[HSE06] Si, nitrogen interstitial next to the oxygen interstitial, charge 0, spin 1/2, about Cs symmetry, nucleus: Si with 4 Si at 2.37 to 2.43 Å, 3.3 Å from the atom with the most spin (remark: this charge is never the stable one; the isotropic part lacks core polarization): isotropic ²⁹Si hyperfine coupling a = -58.3 MHz, axial ²⁹Si hyperfine coupling b (A∥ = a + 2b) = 3.09 MHz